Relaxed structures from a DFT study of Cr on Si's site at the Si core of the Lomer edge dislocation in SiC (F-43m)

They can include metastable forms and reference structures, such as a clean host or a free molecule. Learned potentials proposed many of the starting structures, and made any amorphous part.

The defect in the dipole's cell (C280CrSi279, charge +1, net moment 1.2 μB), relaxed in r2SCAN:
560
Lattice="15.3561 -15.482 -1.5404 15.3562 15.482 1.5401 0 0 12.3218" pbc="T T T"
Si 15.311 -13.823 0.001
C 13.913 -12.654 0.001
C 16.965 -12.728 0
Si 15.748 -9.399 0
Si 18.83 -9.446 0
Si 12.738 -9.321 0.001
Si 9.729 -9.208 0
C 20.434 -8.357 -0.001
C 14.276 -8.266 0
C 17.314 -8.307 -0.001
C 8.187 -8.195 0
C 11.27 -8.208 0
Si 6.646 -5.162 0.001
Si 9.724 -5.161 0
Si 12.733 -5.071 -0.001
Si 15.731 -4.99 -0.001
Si 18.82 -4.951 -0.001
Si 21.966 -4.882 0
Si 25.12 -4.881 0
C 8.186 -4.177 0
C 5.173 -4.062 0.002
C 11.195 -4.055 -0.001
C 14.162 -3.904 -0.001
C 17.213 -3.86 -0.001
C 20.338 -3.792 0
C 26.746 -3.792 0.001
C 23.542 -3.694 0
Si 7.02 -1.04 -0.011
Si 9.332 -1.029 -0.003
Si 4.155 -0.691 0.004
Si 12.191 -0.672 -0.001
Si 1.116 -0.588 0.002
Si 15.246 -0.582 0
Si 18.353 -0.517 -0.001
Si 28.729 -0.519 0.001
Si 21.548 -0.367 0
Si 25.537 -0.367 0.001
C 15.064 -14.908 1.541
Si 14.073 -11.566 1.541
Si 17.122 -11.634 1.541
C 18.758 -10.562 1.541
C 15.663 -10.491 1.54
C 12.676 -10.376 1.54
Si 8.186 -7.183 1.541
Si 11.272 -7.187 1.541
Si 14.287 -7.197 1.54
Si 17.325 -7.195 1.54
Si 20.436 -7.207 1.54
Si 23.543 -7.209 1.54
C 6.639 -6.176 1.541
C 9.734 -6.176 1.541
C 12.777 -6.117 1.54
C 15.787 -6.083 1.539
C 18.867 -6.077 1.539
C 21.987 -6.037 1.54
Si 8.185 -3.172 1.538
Si 5.244 -3.018 1.54
Si 11.121 -3.013 1.539
Si 14.037 -2.821 1.54
Si 17.094 -2.76 1.54
Si 20.255 -2.669 1.54
Si 26.829 -2.669 1.541
Si 23.543 -2.539 1.54
C 6.767 -2.048 1.539
C 9.6 -2.041 1.537
C 3.917 -1.768 1.545
C 12.443 -1.754 1.539
C 15.462 -1.668 1.54
C 18.557 -1.612 1.54
C 28.525 -1.613 1.541
C 21.769 -1.481 1.54
C 25.314 -1.481 1.541
Si 6.221 1.437 1.54
Si 10.138 1.439 1.539
Si 3.042 1.593 1.54
Si 13.325 1.6 1.54
Si 16.415 1.661 1.54
Si 19.438 1.756 1.54
Si 27.648 1.755 1.541
Si 22.255 2.081 1.54
Si 24.832 2.082 1.541
C 8.196 2.411 1.538
C 4.772 2.655 1.546
C 11.597 2.656 1.54
C 14.764 2.756 1.54
C 17.817 2.828 1.54
C 20.702 3.045 1.54
C 26.384 3.046 1.541
C 23.543 3.32 1.54
Si 6.626 5.941 1.539
Si 9.76 5.952 1.544
Si 12.905 6.042 1.542
Si 15.983 6.084 1.541
Si 18.993 6.161 1.54
Si 22.001 6.274 1.54
C 8.189 7.11 1.541
C 11.303 7.133 1.543
C 14.419 7.177 1.542
C 17.455 7.216 1.541
C 20.46 7.274 1.541
Si 18.991 10.407 1.542
Si 12.909 10.532 1.541
Si 15.995 10.49 1.542
C 14.513 11.62 1.542
C 17.561 11.571 1.542
Si 15.313 -13.822 3.081
C 13.914 -12.654 3.081
C 16.967 -12.727 3.081
Si 15.747 -9.399 3.081
Si 18.827 -9.443 3.081
Si 12.737 -9.321 3.081
Si 9.728 -9.208 3.081
C 20.431 -8.355 3.08
C 14.275 -8.265 3.08
C 17.312 -8.305 3.08
C 8.187 -8.195 3.081
C 11.27 -8.208 3.081
Si 6.647 -5.161 3.08
Si 9.724 -5.16 3.08
Si 12.733 -5.071 3.08
Si 15.731 -4.99 3.08
Si 18.82 -4.951 3.08
Si 21.965 -4.882 3.08
Si 25.12 -4.881 3.081
C 8.186 -4.174 3.08
C 5.176 -4.059 3.081
C 11.195 -4.055 3.079
C 14.163 -3.905 3.08
C 17.214 -3.861 3.08
C 20.338 -3.792 3.08
C 26.746 -3.792 3.081
C 23.542 -3.694 3.081
Si 7.034 -1.039 3.08
Si 9.335 -1.036 3.08
Si 4.172 -0.682 3.081
Si 12.193 -0.674 3.08
Si 1.122 -0.586 3.081
Si 15.246 -0.582 3.08
Si 18.353 -0.517 3.08
Si 28.731 -0.518 3.081
Si 21.548 -0.367 3.08
Si 25.537 -0.367 3.081
C 5.894 0.377 3.084
C 10.475 0.38 3.08
C 2.795 0.512 3.081
C 13.575 0.517 3.08
C 16.663 0.576 3.08
C 19.76 0.672 3.08
C 27.325 0.671 3.081
C 22.726 1.066 3.08
C 24.36 1.066 3.081
Si 8.188 3.579 3.08
Si 4.905 3.762 3.083
Si 11.467 3.763 3.081
Si 14.606 3.85 3.081
Si 17.656 3.916 3.08
Si 20.609 4.097 3.08
Si 26.478 4.097 3.081
Si 23.543 4.285 3.081
C 6.596 4.78 3.08
C 9.78 4.784 3.081
C 12.972 4.921 3.081
C 16.067 4.991 3.081
C 19.055 5.106 3.081
C 22.013 5.268 3.08
C 25.074 5.268 3.081
Si 11.297 8.28 3.082
Si 14.405 8.288 3.082
Si 17.442 8.284 3.081
Si 20.457 8.295 3.081
C 9.742 9.446 3.081
C 12.864 9.407 3.082
C 15.942 9.397 3.082
C 18.951 9.362 3.082
Si 14.631 12.72 3.082
Si 17.682 12.653 3.084
C 16.26 13.808 3.082
C 15.064 -14.908 4.621
Si 14.073 -11.566 4.621
Si 17.122 -11.634 4.621
C 18.758 -10.562 4.62
C 15.663 -10.491 4.621
C 12.676 -10.376 4.621
Si 8.186 -7.182 4.621
Si 11.272 -7.187 4.621
Si 14.287 -7.197 4.621
Si 17.325 -7.195 4.621
Si 20.436 -7.207 4.621
Si 23.543 -7.209 4.621
C 6.64 -6.175 4.621
C 9.734 -6.174 4.621
C 12.777 -6.117 4.62
C 15.787 -6.083 4.621
C 18.867 -6.077 4.621
C 21.987 -6.037 4.621
Si 8.185 -3.172 4.621
Si 5.247 -3.018 4.621
Si 11.122 -3.014 4.621
Si 14.038 -2.821 4.62
Si 17.095 -2.76 4.62
Si 20.255 -2.669 4.62
Si 26.83 -2.668 4.621
Si 23.543 -2.539 4.621
C 6.768 -2.047 4.621
C 9.602 -2.045 4.621
C 3.926 -1.761 4.621
C 12.444 -1.755 4.62
C 15.463 -1.669 4.62
C 18.557 -1.612 4.62
C 28.526 -1.613 4.621
C 21.769 -1.481 4.62
C 25.315 -1.481 4.621
Si 6.235 1.438 4.621
Si 10.136 1.439 4.621
Si 3.047 1.596 4.621
Si 13.323 1.6 4.62
Si 16.415 1.661 4.62
Si 19.437 1.755 4.62
Si 27.648 1.756 4.622
Si 22.255 2.081 4.62
Si 24.832 2.082 4.621
C 8.188 2.409 4.621
C 4.778 2.654 4.621
C 11.595 2.656 4.621
C 14.763 2.756 4.621
C 17.816 2.828 4.621
C 20.702 3.045 4.621
C 26.385 3.046 4.621
C 23.543 3.32 4.621
Si 6.622 5.944 4.621
Si 9.753 5.946 4.621
Si 12.902 6.04 4.621
Si 15.982 6.084 4.621
Si 18.992 6.161 4.621
Si 22.001 6.274 4.621
C 8.187 7.11 4.621
C 11.299 7.129 4.621
C 14.417 7.176 4.621
C 17.454 7.215 4.622
C 20.46 7.274 4.621
Si 18.993 10.408 4.622
Si 12.909 10.533 4.622
Si 15.996 10.49 4.622
C 14.514 11.62 4.622
C 17.562 11.571 4.623
Si 15.311 -13.823 6.162
C 13.913 -12.654 6.161
C 16.965 -12.728 6.161
Si 15.748 -9.399 6.161
Si 18.83 -9.445 6.161
Si 12.738 -9.321 6.161
Si 9.729 -9.209 6.161
C 20.434 -8.357 6.162
C 14.276 -8.266 6.161
C 17.314 -8.307 6.161
C 8.187 -8.195 6.161
C 11.27 -8.208 6.161
Si 6.647 -5.161 6.161
Si 9.724 -5.16 6.161
Si 12.733 -5.071 6.161
Si 15.731 -4.99 6.161
Si 18.821 -4.951 6.161
Si 21.966 -4.882 6.161
Si 25.12 -4.881 6.161
C 8.186 -4.174 6.162
C 5.176 -4.059 6.161
C 11.195 -4.055 6.162
C 14.163 -3.905 6.161
C 17.214 -3.86 6.161
C 20.338 -3.792 6.161
C 26.746 -3.792 6.161
C 23.542 -3.694 6.161
Si 7.034 -1.039 6.162
Si 9.335 -1.036 6.161
Si 4.172 -0.682 6.162
Si 12.193 -0.674 6.161
Si 1.122 -0.586 6.162
Si 15.246 -0.582 6.16
Si 18.353 -0.517 6.16
Si 28.731 -0.518 6.162
Si 21.548 -0.367 6.16
Si 25.537 -0.367 6.162
C 5.894 0.377 6.158
C 10.475 0.38 6.161
C 2.796 0.512 6.162
C 13.575 0.517 6.161
C 16.663 0.576 6.161
C 19.76 0.672 6.161
C 27.325 0.671 6.162
C 22.726 1.066 6.161
C 24.36 1.066 6.161
Si 8.188 3.579 6.162
Si 4.905 3.762 6.159
Si 11.467 3.763 6.161
Si 14.606 3.85 6.161
Si 17.656 3.916 6.16
Si 20.609 4.097 6.16
Si 26.478 4.097 6.162
Si 23.543 4.285 6.161
C 6.596 4.78 6.162
C 9.78 4.784 6.161
C 12.972 4.921 6.161
C 16.067 4.991 6.161
C 19.055 5.106 6.161
C 22.013 5.268 6.161
C 25.074 5.268 6.161
Si 11.297 8.28 6.16
Si 14.405 8.288 6.161
Si 17.442 8.284 6.161
Si 20.457 8.295 6.161
C 9.742 9.446 6.161
C 12.864 9.407 6.161
C 15.942 9.397 6.161
C 18.952 9.362 6.162
Si 14.633 12.721 6.162
Si 17.687 12.657 6.162
C 16.264 13.81 6.162
C 15.06 -14.909 7.702
Si 14.074 -11.567 7.702
Si 17.123 -11.637 7.703
C 18.762 -10.566 7.702
C 15.664 -10.492 7.702
C 12.676 -10.376 7.701
Si 8.186 -7.183 7.701
Si 11.272 -7.187 7.701
Si 14.287 -7.197 7.701
Si 17.326 -7.195 7.701
Si 20.436 -7.207 7.702
Si 23.544 -7.209 7.701
C 6.64 -6.176 7.701
C 9.734 -6.176 7.701
C 12.777 -6.117 7.701
C 15.787 -6.083 7.701
C 18.867 -6.077 7.701
C 21.988 -6.037 7.701
Si 8.185 -3.172 7.703
Si 5.244 -3.018 7.702
Si 11.121 -3.012 7.702
Si 14.037 -2.82 7.701
Si 17.094 -2.76 7.701
Si 20.255 -2.669 7.701
Si 26.83 -2.669 7.702
Si 23.543 -2.539 7.701
C 6.767 -2.048 7.702
C 9.6 -2.041 7.705
C 3.917 -1.768 7.697
C 12.443 -1.754 7.702
C 15.462 -1.668 7.701
C 18.557 -1.612 7.701
C 28.525 -1.613 7.702
C 21.769 -1.481 7.701
C 25.314 -1.481 7.702
Si 6.221 1.438 7.702
Si 10.138 1.439 7.702
Si 3.042 1.593 7.703
Si 13.325 1.6 7.701
Si 16.415 1.661 7.701
Si 19.438 1.756 7.7
Si 27.648 1.755 7.702
Si 22.255 2.081 7.7
Si 24.832 2.082 7.702
C 8.196 2.411 7.704
C 4.772 2.655 7.696
C 11.597 2.656 7.701
C 14.764 2.756 7.701
C 17.817 2.828 7.701
C 20.702 3.045 7.701
C 26.384 3.046 7.701
C 23.543 3.32 7.701
Si 6.626 5.941 7.703
Si 9.76 5.952 7.698
Si 12.905 6.042 7.7
Si 15.983 6.084 7.701
Si 18.993 6.161 7.701
Si 22.002 6.274 7.701
C 8.189 7.11 7.701
C 11.303 7.133 7.699
C 14.419 7.177 7.701
C 17.455 7.215 7.701
C 20.461 7.274 7.701
Si 18.993 10.408 7.701
Si 12.909 10.532 7.701
Si 15.996 10.49 7.701
C 14.514 11.62 7.702
C 17.562 11.571 7.7
Si 15.309 -13.825 9.242
C 13.912 -12.655 9.242
C 16.961 -12.732 9.242
Si 15.749 -9.4 9.242
Si 18.831 -9.447 9.241
Si 12.738 -9.321 9.242
Si 9.729 -9.209 9.242
C 20.435 -8.358 9.241
C 14.276 -8.266 9.241
C 17.315 -8.308 9.241
C 8.187 -8.195 9.242
C 11.27 -8.208 9.241
Si 6.646 -5.162 9.241
Si 9.724 -5.161 9.241
Si 12.733 -5.071 9.241
Si 15.731 -4.99 9.241
Si 18.821 -4.951 9.241
Si 21.966 -4.882 9.241
Si 25.12 -4.881 9.242
C 8.186 -4.177 9.241
C 5.173 -4.062 9.241
C 11.195 -4.055 9.242
C 14.163 -3.904 9.241
C 17.214 -3.86 9.241
C 20.338 -3.792 9.241
C 26.746 -3.792 9.242
C 23.542 -3.694 9.241
Si 9.331 -1.029 9.245
Si 4.155 -0.691 9.239
Si 12.191 -0.672 9.242
Si 1.116 -0.588 9.241
Si 15.246 -0.582 9.241
Si 18.353 -0.517 9.241
Si 28.729 -0.519 9.242
Si 21.548 -0.367 9.241
Si 25.537 -0.367 9.242
C 5.839 0.347 9.215
C 10.475 0.386 9.245
C 2.782 0.506 9.24
C 13.576 0.518 9.242
C 16.664 0.576 9.241
C 19.76 0.672 9.241
C 27.323 0.671 9.242
C 22.725 1.066 9.241
C 24.36 1.066 9.242
Si 8.223 3.584 9.243
Si 4.913 3.749 9.237
Si 11.478 3.766 9.241
Si 14.61 3.851 9.241
Si 17.658 3.916 9.241
Si 20.609 4.097 9.241
Si 26.478 4.097 9.242
Si 23.544 4.285 9.241
C 6.607 4.773 9.245
C 9.797 4.798 9.235
C 12.979 4.924 9.241
C 16.07 4.992 9.241
C 19.056 5.106 9.242
C 22.014 5.268 9.241
C 25.074 5.268 9.242
Si 11.298 8.28 9.241
Si 14.405 8.288 9.241
Si 17.442 8.284 9.241
Si 20.457 8.295 9.241
C 9.743 9.446 9.242
C 12.864 9.407 9.242
C 15.942 9.397 9.242
C 18.951 9.362 9.241
Si 14.631 12.72 9.242
Si 17.682 12.653 9.24
C 16.26 13.808 9.241
Si 7.021 -1.04 9.253
C 15.06 -14.909 10.783
Si 14.074 -11.567 10.782
Si 17.123 -11.637 10.781
C 18.762 -10.566 10.781
C 15.664 -10.493 10.781
C 12.676 -10.376 10.782
Si 8.186 -7.183 10.782
Si 11.272 -7.187 10.782
Si 14.287 -7.198 10.781
Si 17.326 -7.195 10.781
Si 20.436 -7.207 10.781
Si 23.544 -7.209 10.782
C 6.639 -6.176 10.782
C 9.734 -6.176 10.782
C 12.777 -6.118 10.781
C 15.787 -6.083 10.781
C 18.867 -6.077 10.781
C 21.988 -6.037 10.781
Si 8.183 -3.176 10.782
Si 5.239 -3.023 10.782
Si 11.119 -3.013 10.781
Si 14.036 -2.82 10.781
Si 17.094 -2.76 10.781
Si 20.255 -2.669 10.781
Si 26.829 -2.669 10.782
Si 23.543 -2.539 10.782
C 6.761 -2.059 10.782
C 9.596 -2.042 10.782
C 3.916 -1.768 10.782
C 12.441 -1.754 10.781
C 15.462 -1.668 10.781
C 18.557 -1.612 10.781
C 28.524 -1.614 10.782
C 21.769 -1.481 10.781
C 25.314 -1.481 10.782
Cr 6.33 1.457 10.782
Si 10.152 1.467 10.782
Si 3.037 1.58 10.782
Si 13.331 1.603 10.781
Si 16.418 1.662 10.781
Si 19.439 1.755 10.781
Si 27.647 1.755 10.782
Si 22.255 2.081 10.781
Si 24.832 2.082 10.782
C 8.331 2.445 10.782
C 4.747 2.641 10.782
C 11.622 2.661 10.782
C 14.771 2.757 10.782
C 17.819 2.828 10.782
C 20.703 3.046 10.781
C 26.384 3.046 10.782
C 23.543 3.32 10.782
Si 6.627 5.939 10.782
Si 9.761 5.952 10.782
Si 12.907 6.042 10.782
Si 15.984 6.084 10.782
Si 18.993 6.161 10.781
Si 22.002 6.274 10.781
C 8.19 7.109 10.782
C 11.304 7.132 10.782
C 14.42 7.177 10.782
C 17.455 7.216 10.782
C 20.461 7.274 10.782
Si 18.991 10.407 10.781
Si 12.909 10.532 10.782
Si 15.995 10.49 10.782
C 14.513 11.62 10.782
C 17.561 11.571 10.781
C 5.838 0.347 12.348
C 10.475 0.386 12.318
C 2.782 0.506 12.324
C 13.576 0.518 12.321
C 16.664 0.576 12.321
C 19.76 0.672 12.321
C 27.323 0.671 12.322
C 22.725 1.066 12.321
C 24.36 1.066 12.322
Si 8.223 3.584 12.32
Si 4.913 3.749 12.327
Si 11.478 3.766 12.322
Si 14.61 3.851 12.322
Si 17.658 3.916 12.322
Si 20.609 4.097 12.321
Si 26.478 4.097 12.322
Si 23.544 4.285 12.322
C 6.607 4.773 12.319
C 9.797 4.798 12.329
C 12.979 4.924 12.323
C 16.07 4.992 12.322
C 19.056 5.106 12.322
C 22.014 5.269 12.322
C 25.074 5.268 12.322
Si 11.298 8.28 12.323
Si 14.405 8.288 12.323
Si 17.442 8.284 12.322
Si 20.456 8.295 12.322
C 9.743 9.446 12.322
C 12.864 9.407 12.323
C 15.942 9.398 12.323
C 18.951 9.362 12.323
Si 14.63 12.72 12.323
Si 17.681 12.653 12.323
C 16.259 13.808 12.323
